Computed values

According to HSE, In2SeS (space group Amm2) (remark: doubtful: it includes the strain energy of another functional's geometry) has a ΔE relative to the Pm configuration of 4.067 meV/atom.
According to GGA-PBE, PtPdGeSi (space group Cm) (remark: doubtful: it includes the strain energy of another functional's geometry) has a ΔE relative to the Pm configuration of -6.595 meV/atom.
According to PET-OMat-S (machine-learned potential), MgCd3Te4 (space group Cc) has a ΔE relative to the Pm configuration of -0.040 meV/atom.
According to MACE-MPA-0 (machine-learned potential), TaNbO5 (space group P1) (P1 ordering, 33% unlike pairs) has a ΔE relative to the Pm configuration of -1.219 meV/atom.